crystal  space group  theory  magnetic moment per atom [μB/atom]
Sb4Te3S3  R3m  HSE06+D3  0.0